According to rev-vdW-DF2//r²SCAN+rVV10, the reaction Si (adatom) + Ge (top layer) → Si (top layer) + Ge (adatom) (incorporation of an adatom) on clean Ge(001) 2×1 (cell cross-section 2.56 nm² parallel to the surface) (remark: not checked against measurements) has an incorporation energy (negative if favorable) of -0.28 eV.